InGaZnO4 (P2/m), N on O's site next to interstitial H, with its cations ordered, on the O site with 2 Ga + 2 Zn neighbours at a mean 2.03 Å, net spin 1 μB at charge +1 and 0 μB at charge 0, in a metastable form at charge +1 by HSE06 (remark: one charge is never the lowest (negative U); the pair isn't bound at some charges; from an extrapolated curve; such values missed their lab check) → Franck–Condon shift dFC in charge state +1, from the geometry of charge state 0 0.60 eV, Huang–Rhys factor in charge state +1, starting from the geometry of charge state 0 15
parallel bilayer of CdI2-type ZnBr2 on SnSe2 midway between AbC AbC and AbC BcA stacking, stacking sequence read from the bottom up, capital letters denote anions, lattice-matched by strain by rev-vdW-DF2 in Quantum ESPRESSO on VASP's geometries (remark: not checked against measurements; sensitive to the choice of valence shells) → relative stacking energy (AbC AbC taken as zero) 14.09 meV per unit cell
amorphous In₂O₃, O atom (bonded to 4 In; 3.68 Å from the defect) at interstitial H (charge -1; as a hydroxyl; nearest metals In at 2.6 Å, In at 2.7 Å, In at 2.7 Å, In at 2.7 Å and In at 2.9 Å) by r2SCAN (remark: such values missed their lab check; a learned potential made the glass; it may ionize in a larger cell; metals trap two of the electrons, and in HSE06 such forms are almost never as stable as charge +1; the sign means little, as η is near 1) → NQCC C_Q for ¹⁷O -2.44 MHz, EFG asymmetry parameter η 0.97
exit-channel complex of the gas-phase NbF₅ + In(CH₃)₃ → Nb(CH₃)F₄ + In(CH₃)₂F ligand exchange, singlet spin state by ωB97X-D3(BJ) → In–F distance (bond formed in the reaction) 2.19 Å, Mayer bond order (MBO) of the In–F bond created during the reaction 0.27
HfZrO4 (Pc), Al on Zr's site next to Ta on Hf's site, an ordered alloy, in its lowest form at each charge by HSE06 (remark: the supercell may bias an open shell's anisotropy; its two charges lie on unlike sites or axes; a charge isn't stable at this strain; not checked against measurements) → thermodynamic transition level ε(-1/-2) relative to the valence band maximum under +2% biaxial strain in the (001) plane 4.902 eV
W interstitial in hydrogenated amorphous silicon (a-Si:H, 10 at.% H), charge state q = 0, lowest-energy site per supercell, averaged over supercells by r2SCAN (remark: this method missed its lab check; a learned potential made the glass) → nearest-neighbor distance of W 2.19 Å
amorphous In-Ga oxide (In:Ga = 3:1), O atom (bonded to 2 In and 1 Ga; 3.89 Å from the defect) at an O vacancy (charge +2; the missing O was bonded to 2 In and 2 Ga; nearest metals Ga at 2.3 Å, In at 2.3 Å, Ga at 2.4 Å, In at 2.6 Å and Ga at 3.4 Å) by r2SCAN (remark: such values missed their lab check; a learned potential made the glass; includes a lasting rearrangement of the glass) → NQCC C_Q for ¹⁷O 5.08 MHz, EFG asymmetry parameter η 0.37
rearranged form of bare monoclinic HfO2(001), then modified (O replaced by 2 Cl: 5.7 per nm²), recoil ejection of HfCl4 from the surface, kick along the outward normal to the group HfCl4 as a whole with ligands that it shared with its neighbours, which has 1 Hf-O and 2 Cl-Hf bonds to the surface and whose Hf lies 1.98 Å below the highest atom, 1.06 nm² cell at 0 K by PBEsol on r2SCAN geometries (remark: not checked against measurements) → unrelaxed binding energy of HfCl₄ (cost of removal as a neutral unit, all atoms fixed) 3.91 eV
pristine (110) facet of GaP, reaction Te(C2H5)2(g) → TeC2H5* + C2H5* (dissociative adsorption; TeC2H5 goes to the Ga atom and C2H5 to the P atom) at two bonded surface atoms (bare Ga and bare P), A_cell = 1.25 nm² by HSE06-D3(BJ)//r2SCAN+rVV10 (remark: its k-points omit Γ, so the gap may be too wide) → calculated initial band gap Eg of the thin slab with its surface states 2.34 eV, top of the slab's occupied states referenced to vacuum before the step -6.03 eV, energy of the slab's lowest unoccupied state relative to the vacuum level before reaction -3.69 eV, calculated E_gap (thin slab, incl. surface states, TS) 1.70 eV, calculated post-reaction bandgap of the thin slab with surface states included and the products still adsorbed 1.75 eV
4H-SiC, F-C pair (FC–CSi), 4H polytype, charge +2, spin 1/2, on the hexagonal site of Si and the quasi-cubic site of C, about Cs symmetry, nucleus: Si with 4 C at 1.87 to 1.92 Å, 2.69 Å from the atom with the most spin, mean of 2 alike by PBEsol on HSE06 geometries → spin-up minus spin-down electron count in the atom's Voronoi cell 0.035 electrons
an extra Ga atom in amorphous SiO2 with one OH group to six Si, charge +1, Fermi level at mid-gap, mean over cells' lowest sites by r2SCAN (remark: not checked against measurements; the glass is a bond-switching model) → E_sol (ref. bulk Ga) 0.57 eV, solution energy relative to a free Ga atom -2.27 eV
Mo₃Si (Pm3̄n), isolated [111] nanowire with a diameter of 0.59 nm, made, 16 atoms per unit cell, composition Mo₁₂Si₄, T = 300 K, transport along the wire axis by RPBE on rescaled r2SCAN geometries (remark: not checked against measurements; functionals differ widely on its moments; gapped, so only thermal carriers conduct and the value is very unsure) → conductance in the ballistic limit 0.261 G₀, G_ballistic/A 0.0722 ×10¹⁵ S/m², conductance per unit cross section relative to bulk in the ballistic limit 0.0944, conductivity relative to bulk at the same constant relaxation time 0.0139, max(Gup, G_down)/G_total in the ballistic limit 52 %
α-quartz SiO2 (P3221), S on O's site next to a vacancy of O, charge +1, spin 1/2, about C1 symmetry, nucleus: O with 2 Si at 1.61 to 1.62 Å, 3.19 Å from the atom with the most spin by HSE06 (remark: this charge is never the stable one) → ¹⁷O A_iso -13.1 MHz, ¹⁷O anisotropic hfi parameter (A∥ − a)/2 -1.77 MHz, e²qQ/h for ¹⁷O -5.44 MHz, EFG asymmetry parameter η 0.23, spin-up minus spin-down electron count in the atom's Voronoi cell 0.026 electrons, s-orbital spin population in the atom's PAW sphere 0.002 electrons
amorphous gallium zinc oxide with an atomic Ga:Zn ratio of 1:2, O atom (bonded to 1 Ga and 3 Zn; 3.38 Å from the defect) at an O vacancy (charge 0; the missing O was bonded to 4 Zn; nearest metals Zn at 1.4 Å, Zn at 1.4 Å, Zn at 1.7 Å, Zn at 3.1 Å and Zn at 3.4 Å) by HSE06 on r2SCAN geometries (remark: such values missed their lab check; a learned potential made the glass; the sign means little, as η is near 1) → NQCC C_Q for ¹⁷O -2.02 MHz
Pt(111) (clean surface), C atom (in C3H9Si; bonded to 3 H and Si; one of 3 alike) of reacted SiHMe3 (split into C3H9Si (on Pt) and H (on Pt)), adsorbed at a surface density of 0.94 × 10¹⁴ per cm² by PBEsol ΔSCF on r2SCAN+rVV10 geometries (remark: its lab check passed, but had no case like this; other products may be lower) → C 1s binding energy (referenced to the Fermi level, calibrated to one measured line) 282.98 eV
Co/Si-terminated (110) face of CoSi₂ with one sulfur atom substituted at a top-layer cobalt site, off-site relaxation of S by RPBE on rescaled rev-vdW-DF2 geometries (remark: the same calculation in rev-vdW-DF2 missed its lab check on pure metals) → substitutional formation energy (S from H₂S(g) − H₂(g), Co to ferromagnetic solid Co) 0.28 eV, solute segregation energy (zero at the corresponding site 3.8 Å deep, negative where this site is more stable) -2.16 eV
aqueous cleavage of the Si-C bond of SiF3-CH2SiH3 (a cluster model of SiC or SiCO) by water (helped by ethylenediamine), 3 additional explicit water molecules, 1 M etchant, associative pathway, not the lowest path found by ωB97M-V/SMD//B3LYP-D4 (remark: this method missed its lab check) → Δ‡G at 25 °C (greatest increase from the reactants or any preceding local minimum) 137.7 kJ/mol
sublimation Mg2(hmds)2(C4H9)2(s) → Mg2(hmds)2(C4H9)2(g) (C4H9 has SMILES [CH2-]CCC), molecular solid, space group: C2/c, formula units per primitive cell: 2 by r2SCAN+rVV10//rev-vdW-DF2 (remark: the same calculation in rev-vdW-DF2 missed its lab check on differences between like compounds) → static-lattice sublimation energy 151.5 kJ/mol, ΔH_sub(298 K) estimated as ΔE_static − 2RT 146.5 kJ/mol
amorphous indium gallium zinc oxide with an atomic ratio of In:Ga:Zn = 5:1:6, In atom (bonded to 5 O at 2.04 to 2.17 Å), defect-free quenched configuration #6 by LAK on r2SCAN geometries (remark: such values missed their lab check, which had only other elements; a learned potential made the glass) → indium-115 quadrupolar coupling C_Q 42 MHz
gaseous InHF, name: fluorohydridoindium by binary-encounter-Bethe (BEB) theory on G0W0 levels//ωB97X-D3(BJ) (remark: not checked against measurements) → electron kinetic energy at the ionisation cross-section peak (E_peak) 94 eV
In₃AlAs₄ (P4̄3m), In-site Be (BeIn), ordered alloy, under the most favorable growth conditions for the defect, Δμ_Be = -0.11 eV and Δμ_In = -0.42 eV relative to the elemental phases by r2SCAN+rVV10 with HSE06 band edges (remark: not checked against measurements) → formation energy (charge -1, Fermi level at VBM) 0.92 eV, defect formation enthalpy with the Fermi energy at midgap 0.41 eV
tetragonal SrTiO3 (I4/mcm), Ru on Ti's site, charge +1, spin 3/2, about C1 symmetry, nucleus: O with 1 Ru at 1.94 Å, 1 Ti at 2.01 Å and 2 Sr at 2.67 to 2.74 Å, 1.94 Å from the atom with the most spin by r2SCAN on HSE06 geometries (remark: some of the distortion may be the host's own) → e²qQ/h for ¹⁷O -3.91 MHz, spin-up minus spin-down electron count in the atom's Voronoi cell 0.134 electrons
AlI₃* dissociation to AlI₂* + I* on the (110) face of Al-terminated Al₃Ti carrying 3.6 CH₃CH(CH₃)O per nm², slab cell with a surface area of 1.4 nm² by harmonic transition-state theory on optB88-vdW//rev-vdW-DF2 (remark: the same calculation in rev-vdW-DF2 missed its lab check on clean surfaces' barriers; the saddle has no imaginary mode on a rigid slab; the layer rearranges into a higher form than its reference, and a lower one may exist; any barrier to entering the layer is left out; may be too fast, as any rise to the separated fragments isn't counted) → log₁₀ of the reaction probability per gas-surface collision at 300 °C, without blocking by the layer 0.0
a shorted capacitor of polar (Pca21) Hf0.5Zr0.5O2 (001) between RuAl(110) electrodes, 8 cation planes thick, ordered alloy, CsCl-type RuAl strained to fit the film, abrupt single-domain model, polarization counted from cubic fluorite, with 1/2 O added and 1/2 H added for each outermost cation at its top interface, polarized away from the top interface, at the interface that the polarization points away from by r2SCAN+rVV10 (remark: not checked against measurements) → area-normalised count of contacts from film oxygen to electrode ruthenium 17.7 per nm², smallest interatomic separation between film-side O and electrode-side Ru 2.06 Å, mean contact distance between the film's oxygen and the electrode's ruthenium atoms 2.20 Å, area-normalised count of contacts from film hafnium to electrode ruthenium 6.3 per nm², smallest interatomic separation between film-side Hf and electrode-side Ru 2.84 Å, mean contact distance between the film's hafnium and the electrode's ruthenium atoms 3.36 Å
β-Si₃N₄(0001) with NH₂ and NH coverages of 6.0 and 6.0 nm⁻², band of the N-H stretch of hydrogen-bonded NH2 bonded to Si (the lower in wavenumber of 2 such; one mode per cell) at the reacting site after the step N-HfCl(NH2)2* + NH3 → N-Hf(NH2)3* + HCl (earlier: HfCl4 binds at N-H and loses Cl as HCl, then NH3 replaces the grafted group's Cl with NH2, releasing HCl (twice)), 1.5 nm² per periodic cell by PBEsol (remark: the product may have lower forms) → avg. bond length (stretching bonds) 1.046 Å
bare Ru(0001), band of the bend of CH bonded to two C, Pt and Ru (the 6th highest in wavenumber of 8 such; one mode per cell) at the reacting site after the step Pt(MeCp)Me3 → C9H15Pt* + H* (Pt(MeCp)Me3 dissociates at a C-H bond of the ring's methyl), 1.0 nm² cell by r2SCAN+rVV10 (remark: such values missed their lab check in r2SCAN+rVV10; the product may have lower forms) → ω_harm 864 cm⁻¹
dissociation of Si₂Cl₆* into SiCl₂SiCl₃* and Cl* on the Si-terminated (112) surface of tetragonal MoSi₂ precovered with 6.5 Cl atoms/nm², slab cell with a surface area of 1.24 nm² by optB88-vdW//rev-vdW-DF2 (remark: the same calculation in rev-vdW-DF2 missed its lab check on clean surfaces' barriers; the surface itself rearranges; the saddle has no imaginary mode on a rigid slab; the layer rearranges into a higher form than its reference, and a lower one may exist; may include a further rebuilding of the surface; the barrier may be too low, as DFT didn't follow the whole path) → energy barrier for the surface reaction from the adsorbed initial state 1.84 eV
C (Fd3̄m), Ge–vacancy pair (VC–GeC), charge +1, spin 1/2, about C2h symmetry, nucleus: Ge with 6 C at 2.02 to 2.04 Å, part of the defect, 2.02 Å from the atom with the most spin by r2SCAN on HSE06 geometries (remark: the isotropic part lacks core polarization) → isotropic ⁷³Ge hyperfine constant 53.0 MHz, ⁷³Ge axial hyperfine parameter b (defined by A∥ = a + 2b) -0.81 MHz
amorphous indium gallium zinc oxide with an atomic ratio of In:Ga:Zn = 1:1:4, Zn atom (neighbours O at 1.89, 1.95, 2.09 and 2.14 Å; nearest metal Zn at 2.73 Å), defect-free quenched configuration #5 by LAK ΔSCF on r2SCAN geometries (remark: not checked against measurements; a learned potential made the glass) → Zn 2p BE shift vs. mean Zn BE of the defect-free film 0.32 eV
gas-phase reaction HfCpCl3 + Si(OH)(OSiH3)3 → Hf(OH)Cl3 + Si(OSiH3)3(cyclo[CHCHCHCHCH]), second reactant: a molecular model of a lone silanol; surface modeled: silica by transition-state theory with Eckart tunneling on ωB97M-V//ωB97X-D3(BJ) (remark: not checked against measurements; another of the model's groups binds in the highest saddle, which may lie too low) → log10 rate constant (cm3 molecule-1 s-1, 100 °C, high-P limit) -34.8, log10 rate constant (cm3 molecule-1 s-1, 200 °C, high-P limit) -31.4, log10 rate constant (cm3 molecule-1 s-1, 300 °C, high-P limit) -29.2, log10 rate constant (cm3 molecule-1 s-1, 400 °C, high-P limit) -27.6
conversion of Al(N(CH₃)₂)3 and NiCl₂ into Al(N(CH₃)₂)3Cl and NiCl (all adsorbed) on the aluminum-terminated (100) face of NiAl by r2SCAN+rVV10//rev-vdW-DF2 (remark: this method puts whole depositions too far uphill) → reaction energy for separately adsorbed reactants and products 0.09 eV
wurtzite GaN (P63mc), Ca on Ga's site next to Sn on Ga's site, charge 0 by r2SCAN (remark: such values missed their lab check, which had only other elements) → initial-state chemical shift of the gallium 2p binding energy for one atom 4.0 Å from the centre of the defect, referenced to the perfect lattice -0.12 eV, initial-state chemical shift of the gallium 2p binding energy for one atom 4.1 Å from the centre of the defect, referenced to the perfect lattice 0.15 eV, Ga 2p binding-energy shift from the defect-free crystal in the initial-state approximation (average of 2 atoms 4.2 Å from the defect center) -0.21 eV, Ga 2p binding-energy shift from the defect-free crystal in the initial-state approximation (average of 2 atoms 4.6 Å from the defect center) -0.21 eV